DFT results

Crystal & Space group & Method & Remark & Energy of formation [eV per atom] \\
\hline
BiInTe₂ & R-3m & HSE06 & doubtful: it includes the strain energy of another functional's geometry & -0.28 \\